crystal	system	functional	remark	EB(Zr 3d5/2) (adsorbate-free surface E_vac = 0, calibrated to one experimental line) [eV]
hydroxylated monoclinic ZrO2(-111) surface (4.5 bridging OH/nm²)	surface Zr atom (bonded to 6 O, and to O of the adsorbate; 1.3 Å below the adsorbate-free surface's top heavy atom) beside the adsorbed product of the step O-Hf(NMe2)3* + H2O → O-Hf(NMe2)2(OH)* + HNMe2 (earlier: Hf(NMe2)4 binds at O-H and loses NMe2 as HNMe2), adsorbate coverage of 0.75 per nm²	PBEsol ΔSCF on r2SCAN+rVV10 geometries	its lab check passed, but had no case like this; its calibration, in a metal, may not carry over; the product may have lower forms; less sure, as electrons probably drifted into a level that the hole pulls down; less sure for a transition metal in a compound	186.06